Calculated properties

interstitial O in amorphous InGaZnO4, at a site where it rests at charge 0 as a peroxide ion, with O bonded to Ga at 1.91 Å, In at 2.13 Å, and O bonded to In at 2.19 Å, In at 2.33 Å by HISS (remark: a learned potential made the glass; not checked against measurements, and a related check on crystals missed; one site in one model; includes a lasting rearrangement of the glass) => E<sub>CBM</sub> - E(-2/0) 1.39 eV, E(-2/0) - E<sub>VBM</sub> 2.06 eV